According to Stillinger-Weber (force field), Hg6S3Se2Te [P-4m2] has an atomic volume of 27.4 A^3/atom.